rhombohedral ZrScP$_2$ (R$\bar{3}$m, no. 166), Hf$_{Zr}$, sublattice concentration 1/7 by DFT (r2SCAN) => cell length a 3.736 angstrom, cell parameter along the c axis 18.40 angstrom, mean dopant–neighbour distance over the 6 closest atoms 2.630 angstrom, relative change in volume per atom -0.251 %
orthorhombic TiNaCsO$_3$ (Cmcm, no. 63), P$_{O}$ (6-fold site), sublattice concentration 1/18 by hybrid DFT (HSE06) => cell length a 5.965 angstrom, length of lattice vector b 13.52 angstrom, cell parameter along the c axis 5.554 angstrom, mean dopant–nearest-neighbour distance 2.401 angstrom, relative change in volume per atom 16.90 %